compound, case, functional, remark, result
"amorphous Si3N4 with 4.3 NH2 and 4.3 NH per nm², carrying the product of N-H* + Ru(dmpd)2 → N-Ru(dmpd)* + Hdmpd", "reaction Ru(dmpd)* + H2 → RuH(dmpd)* + H* (with that H on an atom that held the fragment), 1.16 nm² cell, gas at 10 Pa", transition-state theory on rev-vdW-DF2//r2SCAN+rVV10, not checked against measurements; its edge-sharing tetrahedra may be unusually reactive; one patch of a glass that a learned potential made; the precursor's own reaction is doubtful; the slab has a lower form, "Arrhenius activation energy of the reaction from the adsorbed state (250 °C) 0.49 eV; log10 of the rate constant of the reaction from the adsorbed state in s⁻¹ (250 °C) 8.3; log10 of the reverse rate constant in s⁻¹ (250 °C) 7.9; log10 of the forward rate per site in s⁻¹, ignoring the reverse reaction (250 °C) -2.2"
methylated amorphous SiO2 with 2.8 × 10¹⁴ Si-CH3/cm² and 1.4 × 10¹⁴ OH/cm² (SiOCH model), "reaction O-H* + AlH3(NMe3) → O-AlH2(NMe3)* + H2 (AlH3(NMe3) = trihydrido(trimethylamine)aluminium) at a full inhibitor layer of (dimethylamino)trimethylsilane (bound by SiMe3(NMe2) + H* → SiC3H9* + C2H7N; 0.7 per nm²), 1.45 nm² of surface per supercell", optB88-vdW//r2SCAN+rVV10, not checked against measurements; one patch of a glass that a learned potential made; the slab may have a lower form, "transition-state energy (relative to the separated reactants) 0.82 eV; activation barrier (from the adsorbed state) 1.53 eV; shift of the transition-state energy by the inhibitor (inhibited less uninhibited surface, each at its best site) 1.22 eV; reaction energy (from the separated reactants to the adsorbed products) -0.30 eV; reaction energy (from the separated reactants to the separated products) -0.39 eV"
Mo(110) (clean surface), "reaction MoO2Cl2 → MoO2Cl2* (between the inhibitors) at a full inhibitor layer of hexanethiol (bound by HexSH → C6H13S* + ½ H2; 5.9 per nm²), less one molecule per cell,, surface cell area 1.54 nm², p = 10 Pa", transition-state theory on r2SCAN+rVV10, "not checked against measurements; from a constrained structure, not a true saddle; the adsorbed precursor is ionized, so this holds only at about one per cell; the inhibitors move aside, over an unknown barrier; the reference layer relaxed to a lower form; the top may be a constrained point on the way into the layer; with estimated vibrations", log10 of the prefactor of the reaction from the adsorbed state in s⁻¹ (400 °C) 12.2; log10 of the rate constant of the reaction from the adsorbed state in s⁻¹ (400 °C) 6.5
bare Cu(111), "reaction Ru(tmm)(CO)3 → Ru(tmm)(CO)2* + CO* (Ru(tmm)(CO)3 = tricarbonyl(trimethylenemethane)ruthenium) at a full inhibitor layer of benzotriazole (bound by benzotriazole → C6H4N3* + ½ H2; 4.7 per nm²), 1.48 nm² cell, gas at 10 Pa", transition-state theory on rev-vdW-DF2//r2SCAN+rVV10, "not checked against measurements; a surface atom is drawn up, over an unknown barrier; from a constrained structure, not a true saddle; the final products' energy is unknown; with estimated vibrations", "log10 of the net rate per site in s⁻¹, ignoring competing reactions (150 °C) -32.5; log10 of the net rate per site in s⁻¹, ignoring competing reactions (250 °C) -26.5; log10 of the net rate per site in s⁻¹, ignoring competing reactions (350 °C) -22.4"
TiN(111) slab with NH groups filling all the positions that would continue the N sublattice, "reaction N-H* + RuCp2 → N-Ru(C5H5)* + CpH (RuCp2 = bis(cyclopentadienyl)ruthenium), surface cell area 0.93 nm², p = 10 Pa", transition-state theory on r2SCAN+rVV10, this method missed its lab check on sticking probabilities, Arrhenius activation energy of the reaction from the adsorbed state (250 °C) 3.02 eV; log10 of the prefactor of the reaction from the adsorbed state in s⁻¹ (250 °C) 13.6; log10 of the rate constant of the reaction from the adsorbed state in s⁻¹ (250 °C) -15.4; log10 of the reverse rate constant in s⁻¹ (250 °C) 7.5; log10 of the reaction probability per collision (250 °C) -26.7
"GaN(0001), with OH on three in four of the top Ga atoms and H2O on the rest", "reaction O-H* + MoF6 → O-MoF5* + HF, 1.05 nm² cell, gas at 10 Pa", transition-state theory on ωB97M-V//r2SCAN+rVV10, r2SCAN+rVV10 missed its lab check on sticking probabilities; a higher saddle may lie on the way; the polar slab has an unscreened field; the slab has a lower form, log10 of the reverse rate constant in s⁻¹ (250 °C) 10.3; log10 of the reaction probability per collision (250 °C) 0.0
"model native oxide of Mo: a-MoO3, 4.1 OH nm⁻²", "reaction Ru(PhEt)(Et-chd) → Ru(PhEt)* + Et-chd (Ru(PhEt)(Et-chd) = (1-ethyl-1,4-cyclohexadiene)(ethylbenzene)ruthenium), 1.46 nm² of surface per supercell", rev-vdW-DF2//r2SCAN+rVV10, "r2SCAN+rVV10 missed its lab check on barriers; a lower path may exist; from a constrained structure, not a true saddle; its electronic state is in doubt; one patch of a glass that a learned potential made", activation barrier (from the adsorbed state) 1.03 eV; transition-state energy (relative to the separated reactants) -0.82 eV
Ru(10-10) (clean surface), "reaction MoCl5 → MoCl4* + Cl*, surface cell area 0.92 nm², p = 10 Pa", transition-state theory on optB88-vdW//r2SCAN+rVV10, r2SCAN+rVV10 missed its lab check on sticking probabilities; its electronic state is in doubt; r2SCAN+rVV10's magnetism here may be an artefact, Arrhenius activation energy of the reaction from the adsorbed state (250 °C) 0.21 eV; log10 of the rate constant of the reaction from the adsorbed state in s⁻¹ (250 °C) 10.8; log10 of the reaction probability per collision (250 °C) 0.0
clean CoSi2(111) surface with Si-Co-Si trilayer termination, "MoCl5 adsorbed on a full inhibitor layer of butanethiol (bound by BuSH → C4H9S* + H*; 3.6 per nm²), 1.10 nm² of surface per supercell", r2SCAN+rVV10, "the adsorbed precursor is ionized, so this holds only at about one per cell", shortest distance from the molecule's Cl to an inhibitor's H 2.54 Å; height of the precursor's Mo above the undisturbed layer's top heavy atom -0.5 Å; net Bader charge of the adsorbed molecule -0.78 e
wurtzite CoO(0001) with 5.7 bridging OH per nm² (a model of native cobalt oxide), "reaction Mo(cht)(CO)3 → C10H7MoO3* + H* (by C-H scission, and then H2O leaves to the gas, taking the surface's OH with it; Mo(cht)(CO)3 = tricarbonyl(cycloheptatriene)molybdenum), 1.40 nm² of surface per supercell", HSE06-D3(BJ)//r2SCAN+rVV10, r2SCAN+rVV10 missed its lab check on barriers; a lower path may exist; includes a rearrangement of the surface; the adsorbed molecule has a nearly broken bond, activation barrier (from the adsorbed state) 1.56 eV
bare W(110), "reaction HfCp(NMe2)3 → Hf(C5H5)(NMe2)2* + NMe2* (HfCp(NMe2)3 = (cyclopentadienyl)tris(dimethylamido)hafnium) at a full inhibitor layer of butanethiol (bound by BuSH → C4H9S* + ½ H2; 6.1 per nm²), 1.48 nm² cell, gas at 10 Pa", transition-state theory on optB88-vdW//r2SCAN+rVV10, "not checked against measurements; from a constrained structure, not a true saddle; with estimated vibrations", log10 of the rate constant of the reaction from the adsorbed state in s⁻¹ (250 °C) -82.4
hydroxylated m-ZrO2(-111) with 4.5 bridging OH/nm², "reaction Ru(acac)2(CO)2 → Ru(acac)(CO)2* + acac* (Ru(acac)2(CO)2 = bis(acetylacetonato)dicarbonylruthenium), 1.33 nm² of surface per supercell", r2SCAN+rVV10, -, Bader charge of the reacting Zr atom at the transition state 2.65 e; Bader charge of the reacting Ru atom at the transition state 1.35 e
Rh(111) (clean surface), "reaction MoCl5 → MoCl4* + Cl* at a full inhibitor layer of butanethiol (bound by BuSH → C4H9S* + ½ H2; 7.0 per nm²), less one molecule per cell,, surface cell area 0.99 nm², p = 10 Pa", transition-state theory on r2SCAN+rVV10, "not checked against measurements; an inhibitor lifts off the surface, over an unknown barrier; each molecule is taken to wait as the bound ion; from a constrained structure, not a true saddle; includes a rearrangement of the surface; r2SCAN+rVV10's magnetism here may be an artefact; the adsorbed precursor is ionized, so this holds only at about one per cell; the inhibitors move aside, over an unknown barrier; the reference layer relaxed to a lower form; the top may be a constrained point on the way into the layer; with estimated vibrations", "log10 of the net rate per site in s⁻¹, ignoring competing reactions (250 °C) -18.5; log10 of the net rate per site in s⁻¹, ignoring competing reactions (400 °C) -14.5; log10 of the net rate per site in s⁻¹, ignoring competing reactions (550 °C) -12.0"
"Si0.5Ge0.5(100), with OH on each dimer's Si and H on its Ge, on alternate sides of the row versus amorphous HfO2 with 6.7 OH per nm²", "initial uptake of tetrakis(dimethylamido)hafnium with no inhibitor, precursor partial pressure 10 Pa", transition-state theory on rev-vdW-DF2//r2SCAN+rVV10 (no better than guessing on published processes), "this method missed its lab check on sticking probabilities; first steps on ideal surfaces, not a film's selectivity; one patch of a glass that a learned potential made; this approach missed its lab check on selectivity; uptake on hydroxylated SiGe may be too high", log10 of the uptake rate on hydroxylated SiGe over that on HfO2 (150 °C) 0.0; log10 of the uptake rate on hydroxylated SiGe over that on HfO2 (250 °C) 0.0; log10 of the uptake rate on hydroxylated SiGe over that on HfO2 (350 °C) 0.2
F-terminated amorphous HfO2 (6.7 F nm⁻²), "HfCl4 adsorbed on a full inhibitor layer of aniline (bound by aniline → aniline*; 3.3 per nm²), surface cell area 1.19 nm², p = 10 Pa", transition-state theory on r2SCAN+rVV10, not checked against measurements; one patch of a glass that a learned potential made; the slab has a lower form; with estimated vibrations, "log10 of the equilibrium fractional coverage by the intact molecule, ignoring reactions (250 °C) -8.2"
"pristine cubic TaN(100), distorted", "reaction Hacac → C5H8O2* (in which its C bonds to the surface's N; Hacac = acetylacetone (enol)), surface cell area 1.54 nm², p = 10 Pa", transition-state theory on optB88-vdW//r2SCAN+rVV10, r2SCAN+rVV10 missed its lab check on sticking probabilities; a structure isn't fully relaxed; its electronic state is in doubt; the ideal slab's distortion is peculiar to this cell; with estimated vibrations, log10 of the rate constant of the reaction from the adsorbed state in s⁻¹ (250 °C) -3.1
bare Ru(0001) versus α-cristobalite SiO2(101) with 4.9 OCH3 per nm², "initial uptake of RuO4 with no inhibitor, precursor at 10 Pa", transition-state theory on r2SCAN+rVV10 (no better than guessing on published processes), "this method missed its lab check on sticking probabilities; first steps on ideal surfaces, not a film's selectivity; this approach missed its lab check on selectivity; uptake on Ru(0001) may be too high", log10 of the uptake rate on Ru(0001) over that on methoxylated cristobalite (150 °C) 9.3; log10 of the uptake rate on Ru(0001) over that on methoxylated cristobalite (250 °C) 8.4; log10 of the uptake rate on Ru(0001) over that on methoxylated cristobalite (350 °C) 7.7
"Si(110), with one H on each top Si atom", "reaction Mo(CO)6 → Mo(CO)5* + CO, 1.25 nm² cell, gas at 10 Pa", transition-state theory on ωB97M-V//r2SCAN+rVV10, r2SCAN+rVV10 missed its lab check on sticking probabilities, "log10 of the net rate per site in s⁻¹, ignoring competing reactions (150 °C) -12.2; log10 of the net rate per site in s⁻¹, ignoring competing reactions (250 °C) -9.8; log10 of the net rate per site in s⁻¹, ignoring competing reactions (350 °C) -8.1; log10 of the net rate per site in s⁻¹, ignoring competing reactions (450 °C) -6.8"
amorphous InGaZnO4 with 6.9 OH per nm², "reaction O-H* + Ru(PhEt)(Et-chd) → O-Ru(PhEt)(Et-chd·H)* (Ru(PhEt)(Et-chd) = (1-ethyl-1,4-cyclohexadiene)(ethylbenzene)ruthenium), 1.16 nm² cell, gas at 10 Pa", transition-state theory on r2SCAN+rVV10, "this method missed its lab check on sticking probabilities; a lower path may exist; crowded by its periodic images; one patch of a glass that a learned potential made; the product can fall back, so it assumes a further step that takes 1 s; the slab has a lower form", "log10 of the net rate per site in s⁻¹, ignoring competing reactions (150 °C) -4.9; log10 of the net rate per site in s⁻¹, ignoring competing reactions (250 °C) -7.0; log10 of the net rate per site in s⁻¹, ignoring competing reactions (350 °C) -8.5; log10 of the net rate per site in s⁻¹, ignoring competing reactions (450 °C) -9.6"
"hydroxylated rutile SnO2(110), with 4.7 terminal OH and 4.7 bridging OH per nm²", "tricarbonyl(trimethylenemethane)ruthenium adsorbed on a full inhibitor layer of (dimethylamino)trimethylsilane (bound by SiMe3(NMe2) + H* → SiC3H9* + C2H7N; 2.3 per nm²), less one molecule per cell,, 1.29 nm² cell", transition-state theory on optB88-vdW//r2SCAN+rVV10, not checked against measurements; sensitive to the slab's thickness; with estimated vibrations, Arrhenius activation energy of molecular desorption (250 °C) 0.77 eV; log10 of the rate constant of molecular desorption in s⁻¹ (150 °C) 8.4; log10 of the rate constant of molecular desorption in s⁻¹ (250 °C) 10.2; log10 of the rate constant of molecular desorption in s⁻¹ (350 °C) 11.3
"Si0.5Ge0.5(100), with OH on each dimer's Si and H on its Ge, on alternate sides of the row", "reaction O-H* + Ru(tmm)(CO)3 → O-Ru(CO)3(tmm·H)* (Ru(tmm)(CO)3 = tricarbonyl(trimethylenemethane)ruthenium), 1.22 nm² cell, gas at 10 Pa", transition-state theory on r2SCAN+rVV10, this method missed its lab check on sticking probabilities; a lower path may exist; one random arrangement of the alloy; the saddle covers only part of the step; the saddle may be that of another motion, "Arrhenius activation energy of the reaction from the adsorbed state (250 °C) 0.96 eV; log10 of the prefactor of the reaction from the adsorbed state in s⁻¹ (250 °C) 12.0; log10 of the rate constant of the reaction from the adsorbed state in s⁻¹ (250 °C) 2.8; log10 of the reverse rate constant in s⁻¹ (250 °C) 2.7; log10 of the forward rate per site in s⁻¹, ignoring the reverse reaction (250 °C) -5.7"
"bare NiSi(010), in the setting Pnma, whose b is the shortest axis", "tetrakis(dimethylamido)hafnium adsorbed on a full inhibitor layer of aniline (bound by aniline → C6H6N* + H*; 2.7 per nm²), 1.13 nm² cell, gas at 10 Pa", transition-state theory on r2SCAN+rVV10, not checked against measurements; the slab has a lower form; with estimated vibrations, "log10 of the equilibrium fractional coverage by the intact molecule, ignoring reactions (250 °C) -5.9"
pristine Mo(110) compared to a-SiO2 with a surface OH density of 4.1 per nm², "initial uptake of dicarbonyl(cyclopentadienyl)cobalt with no inhibitor, precursor partial pressure 10 Pa", transition-state theory on r2SCAN+rVV10 (no better than guessing on published processes), "this method missed its lab check on sticking probabilities; first steps on ideal surfaces, not a film's selectivity; one patch of a glass that a learned potential made; the slab has a lower form; this approach missed its lab check on selectivity; uptake on Mo(110) may be too high; uptake on SiO2 may be too low", log10 of the uptake rate on Mo(110) over that on SiO2 (150 °C) 17.9; log10 of the uptake rate on Mo(110) over that on SiO2 (250 °C) 15.4; log10 of the uptake rate on Mo(110) over that on SiO2 (350 °C) 13.6
Pt(111) (clean surface), "reaction Ru(dmpd)2 → C14H21Ru* + H* (by C-H scission; Ru(dmpd)2 = bis(2,4-dimethylpentadienyl)ruthenium), surface cell area 1.07 nm², p = 10 Pa", transition-state theory on r2SCAN+rVV10, this method missed its lab check on sticking probabilities; a higher saddle may lie on the way; its electronic state is in doubt, log10 of the reverse rate constant in s⁻¹ (250 °C) 6.4; log10 of the reaction probability per collision (250 °C) 0.0
clean C54-TiSi2(001), "(1-ethyl-1,4-cyclohexadiene)(ethylbenzene)ruthenium adsorbed, 1.57 nm² of surface per supercell", optB88-vdW//r2SCAN+rVV10, not checked against measurements; the adsorbed molecule has a nearly broken bond; the slab has a lower form, molecular adsorption energy (negative if bound) -3.40 eV
bare TiC(100), "bis(ethylcyclopentadienyl)ruthenium adsorbed on a full inhibitor layer of butanethiol (bound by BuSH → C4H9S* + H*; 2.5 per nm²), less one molecule per cell,, 1.21 nm² cell, gas at 10 Pa", transition-state theory on rev-vdW-DF2//r2SCAN+rVV10, not checked against measurements; with estimated vibrations, "log10 of the equilibrium fractional coverage by the intact molecule, ignoring reactions (250 °C) -4.8"
Co(0001) (clean surface), "reaction Hf(NMe2)4 → Hf(NMe2)3* + NMe2* (Hf(NMe2)4 = tetrakis(dimethylamido)hafnium) at a full inhibitor layer of butylphosphonic acid (bound by BuPO3H2 → PC4H10O3* + ½ H2; 5.4 per nm²), less one molecule per cell,, surface cell area 1.47 nm², p = 10 Pa", transition-state theory on r2SCAN+rVV10, "not checked against measurements; a structure isn't fully relaxed; from a constrained structure, not a true saddle; the final products' energy is unknown; the inhibitors move aside, over an unknown barrier; with estimated vibrations", "log10 of the net rate per site in s⁻¹, ignoring competing reactions (150 °C) -57.9; log10 of the net rate per site in s⁻¹, ignoring competing reactions (250 °C) -47.8; log10 of the net rate per site in s⁻¹, ignoring competing reactions (350 °C) -41.0"